DFT results

crystal  theory  remark  result
reaction Mo((CH3)3CNH)((CH3)3CN)(NH)* → Mo((CH3)3CN)2(NH)* + H* on Mo/N-terminated β-Mo2N(001)  rev-vdW-DF2  this method missed its lab check  energy barrier for the surface reaction from the adsorbed initial state 1.03 eV
gas-phase dissociative ionization e⁻ + B(OiPr)2 → B(OiPr) + OiPr⁺ (rearranged) + 2 e⁻  B2GP-PLYP-D3(BJ)//ωB97X-D3(BJ)  not checked against measurements  minimum energy thermochemically required for the reaction at 0 K 9.35 eV